Computed values

PBEsol ΔSCF on r2SCAN+rVV10 geometries gives a Br atom (no bond to the surface; accepting 2 H bonds from O) of reacted HBr (split into Br (with no bond to the surface) and H (on O)) on OH/H-terminated Ge(100)-(2×1) (one of each per dimer, all OH on the same side of the dimer row) (adsorption density 0.78 nm⁻²) (remark: not checked against measurements; other products may be lower) a chemical shift ΔEb of the bromine 3d5/2 binding energy relative to bromine bonded to hydrogen in HBr vapour of -4.85 eV. PBEsol ΔSCF on r2SCAN+rVV10 geometries gives a Br atom (in BrHOSb; bonded to Sb) of the adsorbed product of the step O-SbBr2* + H2O → O-SbBr(OH)* + HBr (earlier: SbBr3 binds at O-H and loses Br as HBr) on low-cristobalite SiO2 (101) facet terminated by single silanols at 4.9/nm² (adsorption density 0.61 nm⁻²) (remark: not checked against measurements; the product may have lower forms; less sure, as electrons probably drifted into a level that the hole pulls down) a chemical shift ΔEb of the bromine 3d5/2 binding energy relative to bromine bonded to antimony in SbBr3 vapour of -0.14 eV. PBEsol ΔSCF on r2SCAN+rVV10 geometries predicts that a Br atom (bonded to 3 W of the surface; one of 2 alike) of reacted TiBr4 (split into Br2Ti (on W) and 2 × Br (on W)) on adsorbate-free W(110) (adsorption density 0.88 nm⁻²) (remark: not checked against measurements; other products may be lower) has a ΔBE(Br 3d5/2) vs. Br bonded to Ti in TiBr4(g) (adsorbate-free surface work function Φ added) of -1.16 eV.